DFT results

## amorphous form of ZrF$_4$, top Zr atom (originally bonded to 6 F) carrying 4 acac (the surface has 4 F fewer), simulation cell with a 1.39 nm² cross-section parallel to the surface
r²SCAN+rVV10 results
remark: a state may be metastable; crowded by its periodic images; one site of one small amorphous model
q$_{Bader}$(Zr): 2.82 e
Σq_Bader over the ligands: -2.45 e
Δz(Zr), outward positive: 0.98 Å
shortest bond distance from the Zr atom to the surface: 2.10 Å
number of bonds still linking the Zr atom to the surface: 2